DFT results

hydroxylated rutile SnO2(110), with 4.7 terminal OH and 4.7 bridging OH per nm², reaction O-H* + MoF6 → O-MoF5* + HF, 1.29 nm² cell / r2SCAN+rVV10 (remark: other bonds change too; sensitive to the slab's thickness) / length of the new Mo-O bond in the product: 1.76 angstrom
non-crystalline InGaZnO$_{4}$ with 6.9 surface OH groups per square nanometer, reaction MoOCl4 → MoOCl3* + Cl*, 1.16 nm² cell / r2SCAN+rVV10 (remark: one patch of a glass that a learned potential made; other bonds change too; the slab has a lower form) / length of the new Mo-O bond in the product: 1.71 angstrom / length of the new Cl-Ga bond in the product: 2.71 angstrom
model of the native oxide film on cobalt, wurtzite CoO(0001) with bridging OH at a surface density of 5.7 nm⁻², reaction O-H* + Mo(NtBu)2(NMe2)2 → O-Mo(NtBu)2(NMe2)* + HNMe2 (Mo(NtBu)2(NMe2)2 = bis(tert-butylimido)bis(dimethylamido)molybdenum), 1.40 nm² cell / r2SCAN+rVV10 / length of the new Mo-O bond in the product: 1.84 angstrom
Cu2O(100) with 5.6 bridging OH per nm² (a model of copper's native oxide), reaction O-H* + MoO2(acac)2 → O-MoO2(acac)* + Hacac (MoO2(acac)2 = bis(acetylacetonato)dioxomolybdenum), 1.43 nm² cell / r2SCAN+rVV10 / length of the new Mo-O bond in the product: 1.86 angstrom